First-principles data

Q: What does B2GP-PLYP-D3(BJ)//ωB97X-D3(BJ) give for the gas-phase dissociative electron attachment e⁻ + ZrClBr3 → ZrBr3 + Cl⁻ (remark: not checked against measurements)?
A: The thermodynamic threshold (T = 0 K) is 1.44 eV.

Q: What does CCSD(T)//ωB97X-D3(BJ) give for the gas-phase dissociative ionization e⁻ + GeMe2(OMe) → GeMe2⁺ + OCH3 + 2 e⁻ (remark: not checked against measurements)?
A: The thermodynamic threshold (T = 0 K) is 10.69 eV.

Task: estimate the PBE0-D3(BJ)//ωB97X-D3(BJ) result for dissociative electron ionisation of isolated TiH3(SH) (products: TiH3, SH⁺, 2 e⁻) (remark: not checked against measurements).
Answer: thermodynamic threshold (T = 0 K) 13.56 eV

Task: estimate the r²SCAN-D4//ωB97X-D3(BJ) result for the gas-phase dissociative ionization e⁻ + SiCl(NH2) → Si(NH2)⁺ + Cl + 2 e⁻ (remark: not checked against measurements).
Answer: thermodynamic threshold (T = 0 K) 11.50 eV

Q: What does CCSD(T)//ωB97X-D3(BJ) give for the gas-phase dissociative ionization e⁻ + InCl2I → InClI⁺ + Cl + 2 e⁻ (remark: not checked against measurements)?
A: The thermodynamic threshold (T = 0 K) is 11.35 eV.

Q: What does ωB97M-V//ωB97X-D3(BJ) give for the gas-phase dissociative electron attachment e⁻ + Rh(acac) → Rh + acac⁻ (acac: acetylacetonato) (remark: not checked against measurements; a ground state's spin is unsure; spin-contaminated; an atom's spin-orbit lowering may be too small)?
A: The thermodynamic threshold (T = 0 K) is 0.75 eV.

Q: What does ωB97M-V//ωB97X-D3(BJ) give for the dissociative attachment process e + GeHBr → Br⁻ + GeH in the gas phase (remark: not checked against measurements)?
A: The thermodynamic threshold (T = 0 K) is 0.14 eV.

Q: What does CCSD(T)//ωB97X-D3(BJ) give for the gas-phase dissociative ionization e⁻ + SiH2(OMe2) → SiH2⁺ + Me2O + 2 e⁻ (remark: not checked against measurements)?
A: The thermodynamic threshold (T = 0 K) is 9.93 eV.